Compound & Space group & Case & Functional & Result \\
\hline
hexagonal NbMoN$_{2}$(11$\bar{2}$0) slab & P$\bar{6}$m2 & 4.4 Å film & PET-OMat-S (machine-learned potential) & E$_{surf}$ 1.57 J/m^2 \\
monoclinic HfZr$_{4}$C$_{2}$N$_{3}$ & Cm & neutral vacancy on the zirconium sublattice (site 1 of 4), 30-atom cell, from the pure elements & PET-OMat-S (machine-learned potential) & defect formation enthalpy ΔH$_{f}$ 5.15 eV \\
cubic NiAg$_{3}$(111) slab & Pm$\bar{3}$m & 6.9 Å film & PET-OMat-S (machine-learned potential) & E$_{surf}$ 0.92 J/m^2 \\
trigonal CSi$_{3}$ & P3m1 & - & LDA & mean density of states in a window of roughly ±0.2 eV centred on E$_{F}$ 0.243 states/eV per atom; mean carrier speed at the Fermi energy 5.406 10⁵ m/s \\
InGaAl2O6 & Cm & Cd substituting for Al (6-fold site), 1 in 6 & PBEsol & cell spin magnetic moment 1 μB; max. atomic spin moment m$_{s}$ 0.144 μB \\
monoclinic TiMoAl$_{4}$ & P2/m & - & PBE & a-axis lattice constant 6.409 angstrom; b-axis lattice constant 3.908 angstrom; cell parameter along the c axis 7.830 angstrom; density ρ 4.479 g/cm3; mean nearest-neighbour (NN) spacing 2.664 angstrom; lattice parameter β (conventional cell) 107.9 ° \\
HfZr2TiO8 & I-42m & - & MACE-MPA-0 (machine-learned potential) & V/N 11.4 A^3/atom \\
HfZr2Ni3Al3 & Amm2 & (010) surface, 5.9 Å film & PBE & work function φ 3.61 eV \\